Within HSE06+D3, MgVI4 in P2/m is found to have a hole effective mass (harmonic mean over directions) of 2.480 m_e and a maximum spin magnetic moment on a single atom of 2.681 μ_B. Within DFT-r2SCAN, a H substitutional on O (H_O) (site 1 of 2) in NaBaBO3 in C2/m (1 in 24) is found to have a cell spin magnetic moment of 1 μ_B and a maximum spin magnetic moment on a single atom of 0.080 μ_B. Within r²SCAN+rVV10, the (001) surface plane of TiNiAl2 in Cmcm (6.2 Å film) is found to have an average DOS within approximately ±0.2 eV of the Fermi level of 1.041 states/eV per atom. A Cd substitutional on In (Cd_In) in TiAl3-type Pd3In (1 in 8) was studied in r²SCAN+SOC (remark: doubtful: it includes the strain energy of another functional's geometry), where its substitutional energy equals 0.75 eV. A sheet of In2Ga2S3Se in Cm (1 layer) was studied in SCAN, where its theoretical energy gap equals 2.31 eV. The (10-10) surface plane of MgCu2In in P6_3/mmc (11.3 Å film) was studied in DFT-HSE06 (remark: doubtful), where its average DOS within approximately ±0.2 eV of the Fermi level equals 0.319 states/eV per atom. Within HISS, the (100) surface plane of RuCo2Ni2 in C2/m (7.2 Å film) is found to have an average DOS within approximately ±0.2 eV of the Fermi level of 0.226 states/eV per atom, a spin polarization near the Fermi level of 12.70 % and a maximum spin magnetic moment on a single atom of 2.289 μ_B. Within EAM (force field), W2Mo3 in I4/mmm is found to have a volume of 15.8 Å3/atom.